Bi₄PO₄I in C2/m, No. 12 by SevenNet-0 (machine-learned potential) → softest optical mode frequency at q = 0 (negative if unstable) -43.82 1/cm
In₅NP₃As in Cm, No. 8 by GFN1-xTB (tight binding) → softest optical mode frequency at q = 0 (negative if unstable) 28.62 1/cm
Cd₅Mg₃Se₂Te₆ in R3m, No. 160 by PET-OMat-S (machine-learned potential) → softest optical mode frequency at q = 0 (negative if unstable) 14.64 1/cm
zinc metasilicate in Imm2, No. 44 by MACE-MPA-0 (machine-learned potential) → softest optical mode frequency at q = 0 (negative if unstable) 100.9 1/cm
zirconium tantalum nitride (ZrTaN₂) in P3̄m1, No. 164 by MACE-MPA-0 (machine-learned potential) → softest optical mode frequency at q = 0 (negative if unstable) 94.60 1/cm
silver tin bromide (Ag₂SnBr₆) in Fm3̄m, No. 225 by PET-OMAD-S (machine-learned potential) → softest optical mode frequency at q = 0 (negative if unstable) -88.33 1/cm
intermetallic AgCuIn₂ in P3m1, No. 156 by PBEsol → softest optical mode frequency at q = 0 (negative if unstable) 37.89 1/cm
Al₃NP₂ in P3m1, No. 156 by PBE → softest optical mode frequency at q = 0 (negative if unstable) 93.28 1/cm
scandium tantalate in Pc, No. 7, P = 12 GPa by PBEsol → softest optical mode frequency at q = 0 (negative if unstable) 142.3 1/cm, average high-frequency dielectric constant 5.720, isotropically averaged refractive index n(λ → ∞) 2.392
SnSi₄C₅ in R3m, No. 160 by GFN1-xTB (tight binding) → softest optical mode frequency at q = 0 (negative if unstable) 89.29 1/cm
InCuAl2O4 in P-6m2 by PBE → softest optical mode frequency at q = 0 (negative if unstable) 57.59 1/cm
Al₄P₃As in I4̄2m, No. 121 by LDA → softest optical mode frequency at q = 0 (negative if unstable) 124.8 1/cm
rock-salt indium nitride in Fm3̄m, No. 225, +2.4% isotropic strain within the (001) plane by PBEsol → softest optical mode frequency at q = 0 (negative if unstable) 177.1 1/cm
Be3MgS2Te2 in R3m by MACE-MPA-0 (machine-learned potential) → softest optical mode frequency at q = 0 (negative if unstable) 53.72 1/cm
magnesium zinc oxide (MgZnO₂) in Pmc2₁, No. 26, under uniaxial strain of +1.6% in the [100] direction by PBEsol → softest optical mode frequency at q = 0 (negative if unstable) 99.85 1/cm
antifluorite Rb2O in Fm-3m by SevenNet-0 (machine-learned potential) → softest optical mode frequency at q = 0 (negative if unstable) 95.29 1/cm